pristine molybdenum (110) substrate, N atom (bonded to 2 C and Hf) of intact adsorbed Hf(NEtMe)4, areal coverage of 0.65 per square nanometer / r2SCAN+rVV10 / bonded N–C distance 1.45 Å / bonded N–Hf distance 2.08 Å / z − z(top heavy atom of the adsorbate-free surface) 4.8 Å
pristine copper (111) substrate, N atom (bonded to 2 C and Zr, and to Cu of the surface; one of 3 alike) of intact adsorbed ZrCp(NMe2)3, areal coverage of 0.67 per square nanometer / r2SCAN+rVV10 / bonded N–C distance 1.46 Å / bonded N–Zr distance 2.15 Å / N(adsorbate)-Cu(surface) bond distance 2.22 Å / z − z(top heavy atom of the adsorbate-free surface) 2.5 Å
hydroxylated anatase TiO2(001) at a terminal OH coverage of 4.7 nm⁻², N atom (bonded to 2 C and Hf; one of 2 alike) of intact adsorbed Hf(NMe2)4, areal coverage of 0.78 per square nanometer / r2SCAN+rVV10 (remark: the real surface's full reconstruction is left out; at best metastable, as a reacted form is lower) / bonded N–C distance 1.45 Å / bonded N–Hf distance 2.05 Å / z − z(top heavy atom of the adsorbate-free surface) 2.4 Å
hydroxylated monoclinic HfO2(-111) surface (2.3 terminal OH/nm², 2.3 bridging OH/nm²), N atom (in C6H18N3Sn; bonded to 2 C and Sn) of the adsorbed product of the step O-H* + Sn(NMe2)4 → O-Sn(NMe2)3* + HNMe2, areal coverage of 0.76 per square nanometer / r2SCAN+rVV10 (remark: the product may have lower forms) / bonded N–C distance 1.45 Å / bonded N–Sn distance 2.05 Å / z − z(top heavy atom of the adsorbate-free surface) 2.9 Å
H-covered Ru(0001) (θ = 1 ML, fcc sites), N atom (in C12H31MoN4, which has no bond to the surface; bonded to 2 C and Mo) of reacted Mo(NtBu)2(NMe2)2 (turned into C12H31MoN4 (with H from the slab, with no bond to the surface)), areal coverage of 0.63 per square nanometer / r2SCAN+rVV10 (remark: other products may be lower) / bonded N–C distance 1.45 Å / bonded N–Mo distance 1.93 Å / z − z(top heavy atom of the adsorbate-free surface) 3.9 Å